First-principles data

PBEsol on HSE06 geometries gives a substitutional Ru impurity in cubic diamond (C) (charge +1, spin 1/2, about D2d symmetry, nucleus: Ru with 12 C at 1.82 to 2.58 Å, part of the defect and with the most spin) (remark: not checked against measurements; another electronic state than HSE06's; not a gapped ground state in this method) a ¹⁰¹Ru quadrupole coupling constant CQ of 77.4 MHz.

PBEsol on HSE06 geometries gives a Ru substitutional on Al in 2H-AlN (charge -1, spin 1, about C3v symmetry, nucleus: Ru with 4 N at 2.11 to 2.13 Å, part of the defect and with the most spin) (remark: not checked against measurements; the ground state is unsure) a ¹⁰¹Ru quadrupole coupling constant CQ of 164 MHz.

PBEsol on HSE06 geometries gives a Ru substitutional on Zr in baddeleyite (ZrO2) (charge +2, spin 1, about C1 symmetry, nucleus: Ru with 7 O at 1.84 to 2.15 Å, part of the defect and with the most spin) (remark: not checked against measurements; the ground state is unsure) a ¹⁰¹Ru quadrupole coupling constant CQ of 110 MHz.